First-principles data

Within r²SCAN+rVV10, PdCl2 in P-3 is found to have a maximum on-site magnetic moment of 1.19 μ_B, a μ_0M_s of 0.00 T and an energetic preference for ferromagnetism over the lowest-lying alternative ordering of -9 meV per magnetic atom.